With PBEsol, we obtain for the (101) surface of La2PdGa10 in I4/mmm (12.9 Å film) a surface energy σ of 1.0 J/m².

With PET-OMat-S+D3(BJ) (machine-learned potential), we obtain for Hg substituting for Sb (3-fold site) in stibnite Sb2S3 in Pnma (1 in 16) an energy of substitution of 1.0 eV.

Calculations on a (11-20) slab of rhombohedral La2Y3 in R-3m, rhombohedral (5.4 Å film) with HSE12 yield a computed electronic band gap of 0.0 eV.

Calculations on an As-on-Mg substitution (As(Mg)) in MgO (1 in 27) with r²SCAN yield a unit-cell parameter a of 4.236 Å, an avg. dopant–NN distance (6 neighbors) of 2.260 Å and a relative change in volume per atom of 2.286 %.